When NaPbLaO₄ (No. 26) is calculated with r2SCAN meta-GGA, the ΔH_f is -2.14 eV per atom.